First-principles data

Within HSE06+D3, rhombohedral Lu$_{2}$Po$_{2}$Te in No. 166 is found to have a calculated band gap of 0.83 eV.

Within HSE06, orthorhombic CdPbOF$_{2}$ in No. 63 is found to have a calculated band gap of 3.17 eV.

Within HSE06, tetragonal HgKO in No. 139 is found to have a calculated band gap of 2.20 eV.

Within HSE06, Co3O5(OH) in Pmn21 is found to have a calculated band gap of 0.31 eV.

Cs2NaInH6 in Fm-3m was studied in r²SCANh, where its calculated band gap equals 2.34 eV.

Within r²SCAN+rVV10, hexagonal Pb$_{3}$Gd$_{2}$Ca$_{3}$ in No. 193 is found to have a calculated band gap of 0.00 eV.

antifluorite Li2Te in Fm-3m was studied in r²SCAN+rVV10, where its calculated band gap equals 2.86 eV.

Within PBE, La5Pb3N in I4/mcm is found to have a calculated band gap of 0.00 eV.

Within GW (G0W0 from r²SCAN), trigonal yttrium oxysulfide is found to have a calculated band gap of 4.85 eV. When it is measured, the band gap is 4.7 eV.

rhombohedral WCrF$_{6}$ in No. 148 was studied in r²SCAN, where its calculated band gap equals 0.80 eV.

Sr2NF in R-3m was studied in HSE06, where its calculated band gap equals 2.66 eV.

Within r²SCAN, Zr2AlB3 in P-3m1 is found to have a calculated band gap of 0.00 eV.

Within HSE06, CoCN2 in P63/mmc is found to have a calculated band gap of 3.21 eV.

Within HSE06, aragonite calcium carbonate is found to have a calculated band gap of 6.27 eV.

Within r²SCAN+D4, rhombohedral Au$_{3}$AsSe in No. 160 is found to have a calculated band gap of 0.00 eV.

Within HSE06, cubic CaNaN in No. 216 is found to have a calculated band gap of 2.18 eV.